Simulation summary

compound & functional & remark & 298 K reaction enthalpy [eV] \\
\hline
reaction 3 MoO2Cl2(g) + 4 NH3(g) → Mo(s) + 2 MoOCl3(g) + 2 H2(g) + 2 N2(g) + 4 H2O(g) & ωB97M(2) with measured sublimation enthalpies & the same calculation in ωB97M-V missed its lab check & 2.04 \\